Simulation summary

Compound; Symmetry; System; Method; Remark; Result
TbIr3B2; P6/mmm; S-for-B substitution, site fraction 1/12; GGA-PBEsol; -; "DOS within ~0.4 eV of EF 1.251 states/eV per atom; near-EF spin polarization -72.92 %; net spin magnetic moment per cell 35.94 Bohr magnetons; highest spin moment of any atom 5.901 Bohr magnetons"
Sc2Cd; Fmmm; -; HSE; -; DOS within ~0.4 eV of EF 0.853 states/eV per atom
La2NiCu3Si4; P-4m2; Pt substituting for Cu (site 1 of 3), 1 in 9; HSE; -; DOS within ~0.4 eV of EF 0.277 states/eV per atom
La2Pt3NiSi4; C222; -; r²SCAN; -; DOS within ~0.4 eV of EF 0.508 states/eV per atom
TaMoS3Se; R3m; As substituting for Se, 1 in 4; rVV10; -; DOS within ~0.4 eV of EF 0.603 states/eV per atom
Ag12Ga3Sn; P4/mmm; Li-for-Ga substitution (site 2 of 2), site fraction 1/6; LDA; doubtful: the k-mesh, or the interpolation on it, may be too coarse; DOS within ~0.4 eV of EF 0.336 states/eV per atom
L12 Ni3Ge; Pm-3m; Mo substituting for Ge, 25% Mo; HSE; -; DOS within ~0.4 eV of EF 0.391 states/eV per atom
Mg3Ru3Ga2B; P-62m; neutral Mg on the Ru site, periodic cell with 27 atoms; optB88-vdW; -; DOS within ~0.4 eV of EF 0.390 states/eV per atom